gaseous MoO(OMe)2 (name: dimethoxooxomolybdenum) was studied in PBE0-D3(BJ)//ωB97X-D3(BJ) (remark: not checked against measurements; a ground state's spin is unsure), where its vertical ionization energy equals 7.13 eV, its adiabatic ionization energy equals 7.03 eV, its vertical electron affinity equals 0.41 eV and its adiabatic electron affinity equals 1.07 eV. The reaction aniline → NHPh* + H* (by N-H scission) on disordered RuO2 layer on Ru(0001), with 3.8 OH per nm² (a model of ruthenium's native oxide) (1.57 nm² cell) was studied in rev-vdW-DF2//r2SCAN+rVV10 (remark: r2SCAN+rVV10 missed its lab check on barriers; its electronic state is in doubt; one patch of a glass that a learned potential made), where its activation barrier (from the adsorbed state) equals 1.10 eV and its transition-state energy (relative to the separated reactants) equals -0.42 eV. Within ωB97X-D3(BJ), the homogeneous gas reaction in which MoO2I2 and Si2H6 swap ligands to yield MoH(O)2I and SiH3SiH2I is found to have a Mo-I distance (reacting bond in the first reactant) of 2.57 Å, a Mo-I Mayer bond order (reacting bond in the first reactant) of 1.12, a Hirshfeld charge on the Mo in the first reactant of 0.75 e, a Si-H distance (reacting bond in the second reactant) of 1.49 Å, a Si-H Mayer bond order (reacting bond in the second reactant) of 0.95 and a Hirshfeld charge on the Si at the reaction site in the second reactant of 0.2 e. A nearest-neighbor Mg_Si–H_i pair in 4H-SiC (4H polytype, charge 0, spin 1/2, on the quasi-cubic site of Si, about C1 symmetry, nucleus: Si with 4 C at 1.85 to 1.89 Å, 1.85 Å from the atom with the most spin, the higher in isotropic coupling's size of 2 such) was studied in r2SCAN on HSE06 geometries (remark: the isotropic part lacks core polarization), where its isotropic ²⁹Si hyperfine coupling a equals 26.3 MHz and its axial ²⁹Si hyperfine coupling b (A∥ = a + 2b) equals -1.41 MHz. An O atom (neighbours Zn at 1.94 Å (which has 4 O), Zn at 1.96 Å (4 O), In at 2.00 Å (4 O); 3.72 Å from the defect) at an O vacancy (charge 0; the missing O was bonded to 1 In, 1 Ga and 1 Zn; nearest metals Zn at 1.7 Å, In at 1.7 Å, Ga at 2.8 Å, In at 3.1 Å and Ga at 3.3 Å) in underdense amorphous InGaZnO4 of density 5.24 g/cm³ (1 eV broadening, energy scale calibrated to ZnO's measured peak) was studied in r2SCAN with a full core hole (remark: not checked against measurements; a learned potential made the glass), where its peak cross-section of the O K-edge absorption (1st of 2 peaks) equals 1.06 Mb and its peak cross-section of the O K-edge absorption (2nd of 2 peaks) equals 0.40 Mb. Within ωB97M-V//ωB97X-D3(BJ), gaseous InBr2(NHMe2) (name: dibromo(dimethylamine)indium) (remark: not checked against measurements) is found to have an adiabatic ionization energy of 6.60 eV. Within r2SCAN-D4//ωB97X-D3(BJ), the gas-phase ion-pair formation e⁻ + Te(NH2)2 → Te(NH2)⁺ + NH2⁻ + e⁻ (remark: not checked against measurements; a ground state's spin is unsure) is found to have a thermochemical threshold energy at 0 K of 9.67 eV. Within RPBE//r2SCAN+rVV10, the reaction (O)2AlMe* + H2O → (O)2Al(OH)* + CH4 (co-reactant's ligand exchange; following O-H* + AlMe3 → O-AlMe2* + CH4 and then O-H* + O-AlMe2* → (O)2AlMe* + CH4; the grafted Al is bonded to one Al, two O and one OH of the surface) on hydroxylated α-Al2O3(0001) surface (15.3 bridging OH nm⁻²) (1.37 nm² cell) (remark: r2SCAN+rVV10 missed its lab check on barriers; a higher saddle may lie on the way) is found to have an activation barrier (from the adsorbed state) of 1.48 eV, a transition-state energy (relative to the separated reactants) of 1.19 eV and a reverse barrier (from the adsorbed products) of 1.82 eV. the gas-phase dissociative electron attachment e⁻ + NEt3 → NEt2⁻ + C2H5 (parent molecule: triethylamine) was studied in ωB97M-V//ωB97X-D3(BJ) (remark: not checked against measurements), where its thermochemical threshold energy at 0 K equals 2.47 eV. Si substituting for Ga in free-standing monolayer GaSe was studied in HSE06 (remark: a lower bound, as the guest's own compounds aren't counted; not checked against measurements), where its formation energy when neutral (Ga-rich, with Si from diamond-structure Si) equals 2.21 eV and its formation energy when neutral (Se-rich, with Si from diamond-structure Si) equals 0.79 eV. Within r²SCAN, Ta migration by the vacancy mechanism in RuAl [Pm-3m] (on Al's site, paired with a vacancy of Al, rich limits set by the pure elements or spontaneous vacancies, ignoring other compounds) (remark: this method missed its lab check; the vacancy wasn't relaxed in its final electronic state; diffusion in real samples may be far faster) is found to have an activation energy of diffusion with equilibrium vacancies (Ru-rich) of 6.67 eV and an activation energy of diffusion with equilibrium vacancies (Al-rich) of 8.09 eV. A suspended 0.42 nm diameter [111]-oriented nanowire of CoSi [P213] (10 atoms per repeat, as Co5Si5) was studied in r²SCAN (remark: partly reconstructed from the ideal cut; magnetic here, unlike the bulk, perhaps spuriously), where its mean change in bond length on relaxing from the ideal cut equals 0.0 % and its largest distance between nuclei across the wire equals 3.2 Å.